| Formula | Symmetry | Functional | Absorption cross section per unit volume of a small sphere in water from 400 to 700 nm [μm²/μm³] | Absorption cross section per unit volume of a small sphere in water from 700 to 1350 nm [μm²/μm³] |
|---|---|---|---|---|
| BaPdPtIn5 | Imm2 | r²SCAN | 20 | 3.6 |
| GeTaS3 | Pnma | r²SCAN+rVV10 | 18 | 5.0 |
| HfBeSi | P63/mmc | r²SCAN | 13 | 5.2 |
| YPd2Al2 | I4/mmm | r²SCAN | 33 | 2.8 |
| Ni3Zn2Si | Cmmm | r²SCAN | 25 | 6.9 |
| Cu3InTe4 | P-4m2 | r²SCAN+rVV10 | 13 | 19 |
| HfFePtAl | F-43m | r²SCAN | 12 | 7.0 |
| SrLa2Pt | R-3m | r²SCAN | 43 | 6.6 |
| GaSn5 | Cmmm | r²SCAN | 3.9 | 1.4 |
| Ca2Pt4SnSb3 | P-4m2 | r²SCAN | 25 | 7.1 |
| LaNiZn2Ga | P4/mmm | r²SCAN | 15 | 4.5 |
| YPd4Ga8 | I4/mmm | r²SCAN | 15 | 4.3 |
| Cu2AuGe | Pnma | r²SCAN | 16 | 3.5 |
| CaZn11Ga | C2/m | r²SCAN | 7.6 | 2.4 |
| Sb4Se3 | R-3m | r²SCAN+rVV10 | 8.3 | 2.5 |
| Sr2Pt5Si4 | Fmmm | r²SCAN | 21 | 6.7 |
| RhPtZnGa | F-43m | r²SCAN | 19 | 7.6 |
| Sr4CuAu3 | Pmm2 | r²SCAN | 37 | 8.4 |
| Sc2CuAl | Amm2 | r²SCAN | 25 | 5.4 |
| MgGaSi | Pnma | r²SCAN | 7.5 | 3.4 |
| MgFe6Sn6 | P6/mmm | r²SCAN | 10 | 4.3 |
| Sc4PtGaO | Cmcm | r²SCAN | 18 | 5.4 |
| Ba2AgSb | Amm2 | r²SCAN+rVV10 | 16 | 5.5 |
| RhNb3Te6 | P6322 | r²SCAN | 11 | 4.9 |